{"formula": "NiSnF8", "sg": "Imm2, No. 44", "xc": "r2SCAN+rVV10", "volume [Å³/atom]": 12}
{"formula": "Zn2InTaO6", "sg": "R3, No. 146", "xc": "HSE06", "calculated least direct gap [eV]": 4.71, "calculated band gap with spin-orbit coupling [eV]": 4.64, "density [g/cm³]": 7.61, "energy above competing phases [meV/atom]": 55}